(001)-oriented Co4Ir surface (I4/mmm), 8.5 Å film
functional: PBEsol+DMFT
maximum long-time d-shell magnetic moment in the paramagnetic phase: 1.585 μB
largest equal-time local magnetic moment of any d shell: 1.856 μB
quasiparticle mass enhancement: 5.609

Co4Fe3, film with its surfaces parallel to the (001) planes, about 10 Å thick ({100} on the underlying cubic axes)
functional: PBEsol+DMFT
maximum long-time d-shell magnetic moment in the paramagnetic phase: 2.266 μB
largest equal-time local magnetic moment of any d shell: 2.586 μB

CN3Nb8 (P-3m1), Cl-for-N substitution (site 2 of 2), 1 in 12
functional: PBEsol+DMFT
maximum long-time d-shell magnetic moment in the paramagnetic phase: 0.097 μB
largest equal-time local magnetic moment of any d shell: 1.697 μB

V2Pt2SSe7 (Pm)
functional: PBEsol+DMFT
maximum long-time d-shell magnetic moment in the paramagnetic phase: 1.008 μB
largest equal-time local magnetic moment of any d shell: 1.984 μB

Al2PdTi3, film with its surfaces parallel to the (100) planes, about 10 Å thick ({110} on the underlying tetragonal axes), with In for the outermost Al
functional: PBEsol+DMFT
maximum long-time d-shell magnetic moment in the paramagnetic phase: 0.577 μB
largest equal-time local magnetic moment of any d shell: 1.749 μB
quasiparticle mass enhancement: 1.447

La2MgNi3Sb4 (P-4m2)
functional: PBEsol+DMFT
maximum long-time d-shell magnetic moment in the paramagnetic phase: 0.072 μB
largest equal-time local magnetic moment of any d shell: 0.946 μB

(10-10)-oriented Co3GeMn2 surface (P-3m1), 3.5 Å film
functional: PBEsol+DMFT
maximum long-time d-shell magnetic moment in the paramagnetic phase: 3.950 μB
largest equal-time local magnetic moment of any d shell: 4.030 μB

Ba3FeO9Sn2 (P-3m1), Y-for-Ba substitution (site 2 of 2), 1 in 9
functional: PBEsol+DMFT
maximum long-time d-shell magnetic moment in the paramagnetic phase: 4.613 μB
largest equal-time local magnetic moment of any d shell: 4.650 μB

NbS10Sn2Ti2 (C2/m), freestanding sheet, 1 layer
functional: PBEsol+DMFT
maximum long-time d-shell magnetic moment in the paramagnetic phase: 0.150 μB
largest equal-time local magnetic moment of any d shell: 1.649 μB
quasiparticle mass enhancement: 1.085

Cu2GeO4 (C2/c), Ti-for-Ge substitution, 1 in 4
functional: PBEsol+DMFT
maximum long-time d-shell magnetic moment in the paramagnetic phase: 0.850 μB
largest equal-time local magnetic moment of any d shell: 0.938 μB

HfO8Ti2W (Cmmm)
functional: PBEsol+DMFT
maximum long-time d-shell magnetic moment in the paramagnetic phase: 0.100 μB
largest equal-time local magnetic moment of any d shell: 1.148 μB

(100)-oriented CaFeNiSi2 surface (I-4m2), 7.7 Å film
functional: PBEsol+DMFT
maximum long-time d-shell magnetic moment in the paramagnetic phase: 1.617 μB
largest equal-time local magnetic moment of any d shell: 2.151 μB
quasiparticle mass enhancement: 3.305

ZrCo2Al (Fm-3m)
functional: PBEsol+DMFT
maximum long-time d-shell magnetic moment in the paramagnetic phase: 0.387 μB
largest equal-time local magnetic moment of any d shell: 1.432 μB
quasiparticle mass enhancement: 1.726

rutile vanadium dioxide
functional: PBEsol+DMFT
maximum long-time d-shell magnetic moment in the paramagnetic phase: 0.646 μB
largest equal-time local magnetic moment of any d shell: 1.574 μB

RbCr5S8 (C2/m)
functional: PBEsol+DMFT
maximum long-time d-shell magnetic moment in the paramagnetic phase: 3.012 μB
largest equal-time local magnetic moment of any d shell: 3.241 μB

Ni2GeO4 (nickel germanate) (Fd-3m), Zr-for-Ni substitution, 1 in 8
functional: PBEsol+DMFT
maximum long-time d-shell magnetic moment in the paramagnetic phase: 1.904 μB
largest equal-time local magnetic moment of any d shell: 1.938 μB

CaCoCuGe2 (I-4m2)
functional: PBEsol+DMFT
maximum long-time d-shell magnetic moment in the paramagnetic phase: 0.445 μB
largest equal-time local magnetic moment of any d shell: 1.435 μB

Mn3NPt (P-4m2), neutral Mn vacancy defect (site 2 of 2), 40-atom cell
functional: PBEsol+DMFT
maximum long-time d-shell magnetic moment in the paramagnetic phase: 3.249 μB
largest equal-time local magnetic moment of any d shell: 3.489 μB

(001)-oriented C3FeLa3 surface (Cmcm), 5.4 Å film
functional: PBEsol+DMFT
maximum long-time d-shell magnetic moment in the paramagnetic phase: 0.452 μB
largest equal-time local magnetic moment of any d shell: 1.771 μB
quasiparticle mass enhancement: 1.192

Ni4RuTa (F-43m), Rh-for-Ru substitution, 1 in 4
functional: PBEsol+DMFT
maximum long-time d-shell magnetic moment in the paramagnetic phase: 0.271 μB
largest equal-time local magnetic moment of any d shell: 1.537 μB

(100)-oriented Fe3Ni7 surface (C2/m), 12.4 Å film
functional: PBEsol+DMFT
maximum long-time d-shell magnetic moment in the paramagnetic phase: 2.824 μB
largest equal-time local magnetic moment of any d shell: 2.940 μB

NbTe4Zr (C2/m), neutral Zr vacancy defect, 36-atom cell
functional: PBEsol+DMFT
maximum long-time d-shell magnetic moment in the paramagnetic phase: 0.231 μB
largest equal-time local magnetic moment of any d shell: 1.772 μB

K3NiO2 (P42/mnm)
functional: PBEsol+DMFT
maximum long-time d-shell magnetic moment in the paramagnetic phase: 1.035 μB
largest equal-time local magnetic moment of any d shell: 1.190 μB

(010)-oriented Al2Mn surface (Fddd), 3.9 Å film
functional: PBEsol+DMFT
maximum long-time d-shell magnetic moment in the paramagnetic phase: 2.754 μB
largest equal-time local magnetic moment of any d shell: 3.059 μB

Fe3Ga (Pm-3n), Co substituting for Fe, 1 in 24
functional: PBEsol+DMFT
maximum long-time d-shell magnetic moment in the paramagnetic phase: 1.961 μB
largest equal-time local magnetic moment of any d shell: 2.428 μB

MoMnInC (P-3m1), Mg substituting for Mn, 1 in 8
functional: PBEsol+DMFT
maximum long-time d-shell magnetic moment in the paramagnetic phase: 2.123 μB
largest equal-time local magnetic moment of any d shell: 2.706 μB

(100)-oriented AgF4Pd surface (C2/m), 10.7 Å film
functional: PBEsol+DMFT
maximum long-time d-shell magnetic moment in the paramagnetic phase: 1.598 μB
largest equal-time local magnetic moment of any d shell: 1.724 μB

HfZrPd2Ge4 (P4mm)
functional: PBEsol+DMFT
maximum long-time d-shell magnetic moment in the paramagnetic phase: 0.039 μB
largest equal-time local magnetic moment of any d shell: 0.756 μB
quasiparticle mass enhancement: 1.018

Ti5Co7 (P-3m1)
functional: PBEsol+DMFT
maximum long-time d-shell magnetic moment in the paramagnetic phase: 0.361 μB
largest equal-time local magnetic moment of any d shell: 1.643 μB
quasiparticle mass enhancement: 1.384

Al5Mo (C2/c)
functional: PBEsol+DMFT
maximum long-time d-shell magnetic moment in the paramagnetic phase: 0.109 μB
largest equal-time local magnetic moment of any d shell: 1.726 μB

Hf3Ta3VZr2 (R3)
functional: PBEsol+DMFT
maximum long-time d-shell magnetic moment in the paramagnetic phase: 0.458 μB
largest equal-time local magnetic moment of any d shell: 1.919 μB
quasiparticle mass enhancement: 1.074

Al5Co4Mn (P4/mmm)
functional: PBEsol+DMFT
maximum long-time d-shell magnetic moment in the paramagnetic phase: 2.209 μB
largest equal-time local magnetic moment of any d shell: 2.735 μB